| formula | functional | remark | forward activation energy from the local minimum immediately preceding the transition state [eV] | ETS − E(local minimum just after the TS) [eV] |
|---|---|---|---|---|
| transfer of C2H5 from adsorbed Ru(C2H5) to the Ru(0001) surface, leaving a Ru adatom | non-spin-polarized r²SCAN+rVV10//rev-vdW-DF2 in VASP | the same calculation in rev-vdW-DF2 missed its lab check; these minima needn't be the lowest | 0.325 | 0.080 |